Compound, Case, Functional, Remark, Result
"near-interfacial V_O in an amorphous HfO2/Al2O3 bilayer, both layers amorphous", "layer: amorphous Al2O3, distance from interface 2: 0.3 Å, bonded atoms: 1 Al + 2 Hf", TASK, one site in one model; a metastable level in HSE06; the same calculation in HSE06 missed its lab check, "E_t − E_v (+1/0), a-HfO2 3.01 eV"
an O vacancy with added H near the interface of amorphous HfO2 on amorphous SiO2, 1.2 Å into the amorphous HfO2 from interface 1, TASK, one site in one model; a metastable level in HSE06; the same calculation in HSE06 missed its lab check, "E_t − E_v (+1/0), a-HfO2 4.26 eV"
interstitial H near the interface of amorphous HfO2 on amorphous In3GaZn2O8, "0.6 Å into the amorphous HfO2 from interface 1, bonded to 1 O at charge +1, bonded to 2 Hf + 1 Zn at charge -1", HSE, one site in one model; one charge is only metastable; this method missed its lab check, "E_t − E_v (+1/-1), a-HfO2 3.56 eV; energy from the +1/-1 transition level up to the amorphous HfO2 CBM 1.99 eV"